Calculated properties

| formula | case | functional | remark | position of the +2/+1 defect level above the bixbyite In<sub>2</sub>O<sub>3</sub> valence band maximum [eV] |
|---|---|---|---|---|
| Al on In's site near the interface of amorphous Al2O3 on bixbyite In2O3(001) | 1.1 Å into the bixbyite In2O3 from interface 1 | HISS | one site in one model; involves a charge at which the stack's own anions bond to each other; the same calculation in HSE06 missed its lab check | 1.17 |